At the MS-PBEl level, LuScTi4Co6 (I4/mmm) (remark: doubtful: it includes the strain energy of another functional's geometry) shows an energy of mixing from ScTi2Co3 and LuTi2Co3 in the P4/mmm structure of -58.98 meV/atom.